## C4H6N2Te2Ge (space group Pmmn)
r2SCAN meta-GGA results
remark: doubtful
harmonic mean of the directional hole effective masses: 1.413 m_e

## HP1-silicon(IV) sulfide
r2SCAN+D3(BJ) results
harmonic mean of the directional hole effective masses: 1.501 m_e